| crystal | space group | case | method | surface energy σ [J/m^2] |
|---|---|---|---|---|
| AuBa6Pt2 (10-10) | P-31m, trigonal | film 13.7 angstroms in thickness | PET-MAD-S 1.6 (machine-learned potential) | 0.6 |